{"compound": "gaseous MoCpCl2", "system": "name: dichloro(cyclopentadienyl)molybdenum", "method": "B2GP-PLYP-D3(BJ)//ωB97X-D3(BJ)", "remark": "the doublet is spin-contaminated, so the true gap may differ much", "change in electronic energy from quartet to doublet [eV]": 0.23}